First-principles data

Within LAK on r2SCAN geometries, ZnO (P63mc) with Hf on 6.25% of the Zn sites (2.6×10²¹ cm⁻³) (periodic array of neutral dopants, at the undoped r2SCAN lattice, no spin-orbit coupling) (remark: the same calculation in HSE06 missed its lab check) is found to have a height of the Fermi level above the valence band top of 3.584 eV, an upward shift of the absorption onset energy of 2.465 eV, an electron effective mass from the plasma frequency of 0.715 m0 and a Drude plasma frequency of 3.20 eV. the reaction CH3NH2* → CH3* + NH2* on Si-terminated NbSi2(10-12) was studied in RPBE//rev-vdW-DF2 (remark: not checked against measurements; the surface itself rearranges), where its surface reaction energy ΔE, each adsorbate in its own cell equals -1.19 eV. Within r2SCAN, V_O–S complex near the a-Al2O3/a-InGaZnO4 interface (1.5 Å into the amorphous InGaZnO4 from interface 1) (remark: one site in one model; one charge is only metastable; the glass itself may hold the carrier; the same calculation in HSE06 missed its lab check) is found to have an Et − Ev (+2/+1), a-InGaZnO4 of 1.52 eV. Within RPBE ΔSCF on r2SCAN+rVV10 geometries, a Cl atom (bonded to Ru of the surface) of reacted Cl2 (split into 2 × Cl (on Ru)) on H-covered Ru(0001) (θ = 1 ML, fcc sites) (coverage 0.99 per nm²) (remark: not checked against measurements; other products may be lower) is found to have a Cl 2p3/2 XPS chemical shift referenced to Cl bonded to Cl in gas-phase Cl2, with the work function of the surface without adsorbate added of -6.43 eV. Within r2SCAN + spin-orbit coupling, In2PtSr in Cmcm (r2SCAN structure, axes a < c < b) is found to have an average carrier speed at the Fermi level of 6.54 ×10⁵ m/s. gaseous SF6 (name: sulfur hexafluoride) was studied in CCSD(T)//ωB97X-D3(BJ) (remark: not checked against measurements), where its vertical IE equals 15.78 eV, its first adiabatic ionization energy (cation fragmented but still loosely held together) equals 13.95 eV and its vertical electron detachment energy of the anion equals 3.40 eV. Within RPBE on r2SCAN+rVV10 geometries, isolated Co atom on substrate-free 1H-MoSe2 single layer with two side-by-side through-thickness Se divacancies (remark: not checked against measurements; assumes that the spin changes freely; leaving the opening costs more) is found to have a through-sheet diffusion barrier from where the atom lands of 1.44 eV and a penetration barrier through the sheet from the most stable site of 1.56 eV. Within rev-vdW-DF2, atomic N adsorbed on Si-terminated hexagonal MoSi2(10-11) is found to have a minimum adsorbate–surface N–Si distance of 1.77 angstrom and a minimum adsorbate–surface N–Mo distance of 2.11 angstrom. Within binary-encounter-Bethe (BEB) theory on Hartree-Fock orbitals with an ωB97M-V threshold, gaseous MoCl4(NEtMe) (name: tetrachloro(ethylmethylamido)molybdenum) (remark: not checked against measurements; its ionization threshold is unsure; Hartree-Fock's electronic state may differ from DFT's) is found to have a total electron-impact ionization cross section at 10 eV of 0.130 Å², a total electron-impact ionization cross section at 12 eV of 0.684 Å², a total electron-impact ionization cross section at 15 eV of 3.25 Å², a total electron-impact ionization cross section at 20 eV of 8.98 Å², a total electron-impact ionization cross section at 30 eV of 17.2 Å² and a total electron-impact ionization cross section at 50 eV of 24.2 Å². Within scalar-relativistic r2SCAN, the Mn + I system (two neutral atoms in free space) (lowest electronic state found, relative to the separate atoms) (remark: not checked against measurements) is found to have a two-body interaction energy at 1.3 Å separation of 47.43 eV, a two-body interaction energy at 1.4 Å separation of 30.99 eV, a two-body interaction energy at 1.5 Å separation of 19.70 eV, a two-body interaction energy at 1.6 Å separation of 12.15 eV, a two-body interaction energy at 1.8 Å separation of 3.645 eV and a two-body interaction energy at 2 Å separation of -0.139 eV. the gas-phase dissociative electron attachment e⁻ + BH2(CF3) → BH(CF3)⁻ + H was studied in PBE0-D3(BJ)//ωB97X-D3(BJ) (remark: not checked against measurements; a ground state's spin is unsure), where its thermochemical threshold at 0 K equals 3.09 eV. the aqueous cleavage of the Si-Si bond of Si(OH)-Si across the dimer of a nine-atom cage cut from Si(100) and capped with H (a cluster model of silicon) by HF (3 further explicit waters, etchant at 1 mol/L, associative path) was studied in PBE0-D3(BJ)/SMD//B3LYP-D4 (remark: this method missed its lab check; the change with temperature is unreliable), where its log10(k_Eyring/s⁻¹) per bond at 80 °C with 1 mol/L etchant equals 2.1. Within r2SCAN+rVV10, the band of the symmetric C-H stretch of CH3 bonded to N (2 modes per cell) at the reacting site after the step O-H* + SiMe3(NMe2) → O-SiMe2(NMe2)* + CH4 on amorphous SiO2 surface with 4.1 OH groups per nm² (1.5 nm² cell) (remark: not checked against measurements; one small patch, and a learned potential made the glass; noisy force constants; the product may have lower forms) is found to have an IR intensity per cell with the field normal to the surface of 14 km/mol. Within r2SCAN+rVV10, a fully strained (unrelaxed in-plane) epitaxial Ti layer on Al(110) (2 monolayers) is found to have a work function Φ of 3.25 eV, a shortest interfacial bond length to substrate Al of 2.79 angstrom, a surface-layer spin moment per atom, magnitude, from Hirshfeld analysis of 0.64 μ_B and a surface d-band center vs. EF, top layer of 1.12 eV. An O atom (bonded to 2 In and 2 Zn at 1.96 to 2.23 Å) in amorphous indium zinc oxide with an atomic In:Zn ratio of 1:1 (defect-free, quenched sample 3) was studied in LAK on r2SCAN geometries (remark: such values missed their lab check; a learned potential made the glass), where its C_Q(¹⁷O) equals 1.83 MHz. Within ωB97M-V/SMD//B3LYP-D4 with 12 explicit outer waters plus a DLPNO-CCSD(T) correction found without them, the aqueous equilibrium [Pd(H2O)4]²⁺ + C2O4²⁻ ⇌ [Pd(C2O4)(H2O)2] + 2 H2O (ligand, in any protonation state: oxalate) (remark: the same calculation in ωB97M-V/SMD missed its lab check; the method's mean absolute error on like measurements is 2.3 log units; a structure keeps a stray imaginary mode) is found to have a log K for binding at 25 °C of 13.0. Within PBE0-D3(BJ)//ωB97X-D3(BJ), the gas-phase ion-pair formation e⁻ + InH2(NHMe) → InH(NHMe)⁺ + H⁻ + e⁻ (remark: not checked against measurements) is found to have a thermochemical threshold at 0 K of 8.89 eV. the protolysis reaction AlF3(g) + HN(CH3)2(g) → Al(N(CH3)2)F2(g) + HF(g) was studied in ωB97M-V//ωB97X-D3(BJ), where its enthalpy of reaction at 298 K equals 77.5 kJ/mol, its reaction Gibbs energy ΔrG at 100 °C and 1 bar equals 84.0 kJ/mol, its reaction Gibbs energy ΔrG at 200 °C and 1 bar equals 85.8 kJ/mol, its reaction Gibbs energy ΔrG at 300 °C and 1 bar equals 87.4 kJ/mol and its reaction Gibbs energy ΔrG at 400 °C and 1 bar equals 88.9 kJ/mol. Within transition-state theory on optB88-vdW//r2SCAN+rVV10, the reaction Ru(CO)3(tmm·H)* + H2 → RuH(CO)3* + tmm·H2 on amorphous TiO2 with 4.1 OH per nm², carrying the product of O-H* + Ru(tmm)(CO)3 → O-Ru(CO)3(tmm·H)* (1.46 nm² cell, gas at 10 Pa) (remark: not checked against measurements; one patch of a glass that a learned potential made; with estimated vibrations) is found to have a log10 of the surface reaction rate constant relative to the adsorbed state, k in s⁻¹, T = 250 °C of -0.5. one Ti atom on free-standing graphene with a divacancy rebuilt as three pentagons and three heptagons (where it lands, in a periodic sheet of 70 atoms) was studied in r2SCAN+rVV10, where its work function of the face carrying the atom equals 3.59 eV. Within r2SCAN-D4//ωB97X-D3(BJ), the gas-phase dissociative ionization e⁻ + Si(allyl)Me3 → Si(allyl)Me2 + CH3⁺ + 2 e⁻ (remark: not checked against measurements) is found to have a thermochemical threshold at 0 K of 13.62 eV. Within RPBE + defect scattering theory, a B interstitial (B_i) in Nb in Im-3m is found to have a residual resistivity increase per at.% of defects, dilute limit of 6.10 μΩ cm per at.%. Within B2GP-PLYP-D3(BJ)//ωB97X-D3(BJ), the gas-phase ion-pair formation e⁻ + ZnMe(NHtBu) → Zn(NHtBu)⁺ + CH3⁻ + e⁻ (remark: not checked against measurements) is found to have a thermochemical threshold at 0 K of 10.53 eV. Within ωB97M-V//ωB97X-D3(BJ), the CF2BrCF2 + F⁺ + 2e⁻ channel in the electron ionization of gas-phase C2F5Br (parent molecule: bromopentafluoroethane) is found to have a thermochemical threshold at 0 K of 22.72 eV. Within transition-state theory on r2SCAN+rVV10 with PBEsol's prefactor, a single Ru adatom on Cu(100) with Ru in a quarter of its top layer (remark: not checked against measurements; the slab's magnetism may be an artefact; the added element's arrangement is assumed) is found to have a per-path rate constant for hopping in the lowest-barrier direction at 25 °C of 0.00034 s⁻¹, a per-path rate constant for hopping in the lowest-barrier direction at 100 °C of 0.60 s⁻¹, a per-path rate constant for hopping in the lowest-barrier direction at 250 °C of 3000 s⁻¹ and a per-path rate constant for hopping in the lowest-barrier direction at 400 °C of 340000 s⁻¹. gaseous MgF2 (name: magnesium difluoride) was studied in B2GP-PLYP-D3(BJ)//ωB97X-D3(BJ), where its vertical IE equals 13.55 eV. Within r2SCAN + transition-state theory with r2SCAN vibrations, the Ni adatom on Ni/Si-terminated fluorite NiSi2(331) (ideal cut, lowest-energy termination) (remark: this method missed its lab check on pure metals' adatoms; which defect holds an off-stoichiometry is unsure; a lower path may exist; this ideal face wouldn't be stable in equilibrium) is found to have a log10 of the surface mass-transport diffusivity δD (cm³/s) at 100 °C across [-110], stoichiometric crystal of -58.3, a log10 of the surface mass-transport diffusivity δD (cm³/s) at 300 °C across [-110], stoichiometric crystal of -40.4 and a log10 of the surface mass-transport diffusivity δD (cm³/s) at 400 °C across [-110], stoichiometric crystal of -35.4. perovskite SrTiO3 ((110) film at -0.5% biaxial strain, space group P1, pseudocubic axes a ≤ b) was studied in PBEsol (remark: the same calculation in r2SCAN+rVV10 missed its lab check; functionals disagree on whether it's polar; the cell is polar, so this may be a frozen ferroelectric's response; its symmetry isn't settled; r2SCAN+rVV10 missed a lab check of how strain shifts anatase's soft mode; omits the quantum motion that keeps real SrTiO3 non-polar), where its soft-mode frequency along the a axis equals 23 cm^-1, its ω_soft (E ∥ b) equals 23 cm^-1, its polar soft-mode frequency ωSM along c equals 36 cm^-1, its soft-mode fraction of the ionic dielectric constant along a equals 0.58, its relative weight of the soft mode in the phonon part of the permittivity (E ∥ b) equals 0.58 and its fractional soft-mode contribution to ε_ion along c equals 0.36. Within PBE0-D3(BJ)//ωB97X-D3(BJ), the gas-phase ion-pair formation e⁻ + MoPhF5 → MoF5⁻ + Ph⁺ + e⁻ (remark: not checked against measurements) is found to have a thermochemical threshold at 0 K of 6.48 eV. Within r2SCAN on HSE06 geometries, a C interstitial (C_i) in monoclinic HfO2 in P2_1/c (charge +1, spin 1/2, about C1 symmetry, nucleus: Hf with 7 O at 2.05 to 2.34 Å and 1 C at 2.32 Å, 2.32 Å from the atom with the most spin) is found to have a N↑ − N↓ in the atom's Voronoi cell of -0.010 electrons. A C atom (bonded to 3 H and C; C-C 1.53 Å) of intact adsorbed GaEt3 on Mo(110) with half a monolayer of O adsorbed at three-fold hollows in a (2×1) pattern (coverage 0.89 per nm²) was studied in r2SCAN ΔSCF on r2SCAN+rVV10 geometries (remark: its lab check passed, but had no case like this; at best metastable, as a reacted form is lower), where its C 1s BE (vs. EF, one-point calibration to experiment) equals 283.98 eV. The reaction O(surface) + 2 HCl(g) → 2 Cl(surface) + H2O(g) on initially clean monoclinic ZrO2(-111) with 3.0 × 10¹⁴ O atoms per cm² replaced, each by 2 Cl atoms (1.33 nm² cell) was studied in RPBE//r2SCAN+rVV10 (remark: not checked against measurements), where its mean ΔE_rxn from zero up to this coverage equals -0.83 eV and its mean energy change of the reaction on going from 1.5 nm⁻² to this coverage equals -0.40 eV.